Simulation summary

When a surface Hf atom (bonded to 6 O, and to C of the adsorbate; 0.8 Å below the adsorbate-free surface's top heavy atom) beside intact adsorbed GaMe3 on clean (1̄11) face of HfO₂ in the monoclinic phase (coverage = 0.76/nm2) is calculated with PBEsol ΔSCF on r2SCAN+rVV10 geometries (remark: its lab check passed, but had no case like this; its calibration, in a metal, may not carry over; less sure for a transition metal in a compound), the core-level Hf 4f7/2 binding energy (from the vacuum level of the adsorbate-free surface, calibrated to one measured line) is 21.29 eV.
When a Hf atom (in C9H17HfN2O3; bonded to 2 N and 5 C, and to O of the surface) of the adsorbed product of the step O-Hf(C5H5)(NMe2)2* + O3 → O-Hf(C5H5)(NMe2)(NMeCH2-OOOH)* (earlier: HfCp(NMe2)3 binds at O-H and loses NMe2 as HNMe2) on α-cristobalite SiO₂ (101) with silanol number αOH = 4.9 nm⁻² (single silanols) (coverage = 0.61/nm2) is calculated with HSE06 ΔSCF on r2SCAN+rVV10 geometries (remark: its lab check passed, but had no case like this; its calibration, in a metal, may not carry over; the product may have lower forms; less sure for a transition metal in a compound), the core-level Hf 4f7/2 binding energy (from the vacuum level of the adsorbate-free surface, calibrated to one measured line) is 21.59 eV.